crystal, space group, case, method, result, observed
MgSn5O6, P4mm, +1.6% biaxial strain in the (001) plane, r2SCAN+D3(BJ), lattice parameter along the a axis 3.881 Å; unit-cell parameter c 14.02 Å; calculated density 5.615 g/cm^3; ⟨dNN⟩ 2.171 Å; shortest Sn–neighbor distance in the first coordination shell 2.216 Å; maximum first-shell Sn–neighbour separation r_max 2.261 Å, -
Sm5Ni17Si8, Amm2, -, DFT (PBE), lattice parameter along the a axis 3.968 Å; cell length b 24.65 Å; unit-cell parameter c 8.848 Å, -
BiNi5O8, R-3m, -, PBE+U, lattice parameter along the a axis 5.986 Å; unit-cell parameter c 15.47 Å, -
Al2Ga3In3As8, P3m1, -, DFT (PBE), lattice parameter along the a axis 4.168 Å; unit-cell parameter c 27.52 Å; calculated density 4.842 g/cm^3; ⟨dNN⟩ 2.533 Å; shortest Ga–neighbor distance in the first coordination shell 2.503 Å; maximum first-shell Ga–neighbour separation r_max 2.541 Å, -
MnCu3Li2F8, R-3m, -, PBE+U, lattice parameter along the a axis 6.197 Å; unit-cell parameter c 15.55 Å, -
Ti3HfO8, Immm, +2.4% biaxial strain parallel to (001), r2SCAN meta-GGA, lattice parameter along the a axis 6.200 Å; cell length b 6.718 Å; unit-cell parameter c 6.557 Å; calculated density 5.474 g/cm^3; ⟨dNN⟩ 1.990 Å; shortest Ti–neighbor distance in the first coordination shell 1.973 Å, -
Bi2Cs, Fd-3m, -, DFT (PBEsol), lattice parameter along the a axis 9.639 Å; calculated density 8.172 g/cm^3; ⟨dNN⟩ 3.604 Å, a = 9.76 Å (C15 Cu2Mg type)
Zn2MgO3, P3m1, "P3m1 ordering, 17% unlike pairs", DFT (PBE), lattice parameter along the a axis 3.294 Å; unit-cell parameter c 15.75 Å; calculated density 4.559 g/cm^3; ⟨dNN⟩ 1.998 Å, -
Ga2InSb3, P3m1, pressure: 1.5 GPa, r2SCAN meta-GGA, lattice parameter along the a axis 4.393 Å; unit-cell parameter c 10.81 Å; calculated density 5.695 g/cm^3; ⟨dNN⟩ 2.659 Å; ⟨d⟩ from the Ga site to its 4 NNs 2.662 Å, -
LaTiO3 (lanthanum titanium trioxide), R-3c, -, DFT (PBEsol), lattice parameter along the a axis 5.574 Å; unit-cell parameter c 13.37 Å; calculated density 6.503 g/cm^3; ⟨dNN⟩ 2.079 Å, -
TiSi2GeO8, P-1, -, r2SCAN meta-GGA, lattice parameter along the a axis 4.356 Å; cell length b 5.145 Å; unit-cell parameter c 5.154 Å; calculated density 4.784 g/cm^3; ⟨dNN⟩ 1.792 Å; shortest Si–neighbor distance in the first coordination shell 1.750 Å, -
TiNi (nitinol), P4/nmm, -, DFT (PBEsol), lattice parameter along the a axis 3.061 Å; unit-cell parameter c 5.608 Å; calculated density 6.733 g/cm^3; ⟨dNN⟩ 2.473 Å; shortest Ti–neighbor distance in the first coordination shell 2.473 Å; maximum first-shell Ti–neighbour separation r_max 3.061 Å, "TiNi (phase not stated): density = 6.45 g/cm³ (55-Nitinol, near-equiatomic)"
Fe2CoNi, Fm-3m, at 6 GPa, DFT (PBEsol), lattice parameter along the a axis 5.572 Å; calculated density 8.803 g/cm^3; ⟨dNN⟩ 2.413 Å; shortest Fe–neighbor distance in the first coordination shell 2.413 Å; maximum first-shell Fe–neighbour separation r_max 2.413 Å; (V − V0)/V0 -2.685 %, -
BaCs4Br6, R-3c, +1.2% uniaxial strain parallel to [11-20], DFT (PBE), lattice parameter along the a axis 14.29 Å; unit-cell parameter c 17.71 Å; calculated density 3.621 g/cm^3; ⟨dNN⟩ 3.395 Å; shortest Cs–neighbor distance in the first coordination shell 3.646 Å; maximum first-shell Cs–neighbour separation r_max 4.102 Å, -
Co5Ge2Si3, P4/mmm, pressure: 2 GPa, DFT (PBEsol), lattice parameter along the a axis 2.741 Å; unit-cell parameter c 14.56 Å; calculated density 7.956 g/cm^3; ⟨dNN⟩ 2.390 Å; shortest Co–neighbor distance in the first coordination shell 2.335 Å; maximum first-shell Co–neighbour separation r_max 2.741 Å, -
ZnMgO2, P4/mmm, -, DFT (PBEsol), lattice parameter along the a axis 3.004 Å; unit-cell parameter c 4.238 Å; calculated density 5.283 g/cm^3; ⟨dNN⟩ 2.119 Å; shortest Mg–neighbor distance in the first coordination shell 2.119 Å; maximum first-shell Mg–neighbour separation r_max 2.124 Å, -